Simulation summary

Q: What does hybrid DFT (HSE06) give for TlSbTeO6 [Imma]?
A: The computed direct band gap is 3.57 eV.

Task: estimate the DFT (r2SCAN) result for a (151)-oriented Ta₅W₂Mo₂B₂ surface [Cmmm, orthorhombic].
Answer: γ_surf 3.41 J m-2

Task: estimate the DFT (r2SCAN) result for a (211)-oriented HfPt₂ surface [Fm-3m, cubic] (remark: perhaps lowered by a distortion).
Answer: γ_surf 1.23 J m-2

Q: What does rev-vdW-DF2 give for NaLiSnS2 [Cmc21]?
A: The crystallographic density Dx is 3.40 g/cm^3 and the electronic DOS g(EF) is 0.076 per eV per atom.

Task: estimate the r2SCAN, with independent particles result for Y₈Ir₁₃Cu₃ [R-3m, rhombohedral].
Answer: k_film(193 nm) 1.97, n (film, λ = 193 nm) 1.66 and layer thickness d (OD = 3, λ = 193 nm) 55 nm

Task: estimate the r2SCAN+rVV10 result for PbLuMn₂Te₈ [P3m1, trigonal] (remark: the magnetic order is undecided).
Answer: largest atom-resolved magnetic moment 4.33 μB, volume magnetization μ0M 0.00 T, magnitude of the spin polarisation P at the Fermi energy 0.00 % and energy change from FM to the most stable non-FM ordering -1 meV per magnetic atom

Task: estimate the DFT (r2SCAN) result for normal spinel lithium tetrachlorozincate.
Answer: bulk modulus 36 GPa

Q: What does r2SCAN+U give for CuBe₂CoO₄ [P-3m1, trigonal] (temperature: 300)?
A: The largest principal value of the r2SCAN+U BTE lattice thermal conductivity tensor at 300 K is 156.21 W m⁻¹ K⁻¹, the average lattice thermal conductivity of the isotopically pure crystal at 300 K (BTE, r2SCAN+U) is 129.63 W m⁻¹ K⁻¹, the four-phonon scattering fraction for heat-carrying modes at 300 K from the Boltzmann transport equation with r2SCAN+U is 4.9 %, the thermal-conductivity-weighted median phonon mean free path Λ50 at 300 K (Boltzmann transport, r2SCAN with Hubbard U) is 85.5 nm, the BTE-calculated LTC along the a axis at 300 K using r2SCAN+U is 156.21 W m⁻¹ K⁻¹ and the b-axis κL at 300 K from the phonon BTE with r2SCAN+U is 156.21 W m⁻¹ K⁻¹.

Task: estimate the r2SCAN+rVV10 result for a (01-11)-oriented TiNb₂ surface [P-3m1, trigonal].
Answer: electron work function 4.62 eV

Task: estimate the DFT (r2SCAN) result for vasilite (Pd₁₆S₇) (spin-orbit: if heavy).
Answer: 300 K resistivity of 8-nm-wide square nanowires from r2SCAN, corrected for spin-orbit interaction where applicable 224.2 μΩ·cm

Q: What does DFT (r2SCAN) give for HoS₂ [P-1, triclinic] (remark: 4f moments left out)?
A: The net spin moment is 0.00 μB per atom.

Q: What does r2SCAN+rVV10 give for the (001) surface of LaYIn2Bi4 [Pm]?
A: The γ_surf is 0.79 J m-2.